Computed values

Task: estimate the r2SCAN+rVV10 result for the reaction O(g) → O(surface) on H-terminated Ge(111) (one H per top Ge) with 7.2 O per nm² adsorbed (periodic surface cell, 1.25 nm² in area) (remark: this method missed its lab check on metals).
Answer: average reaction energy from zero to this coverage -5.42 eV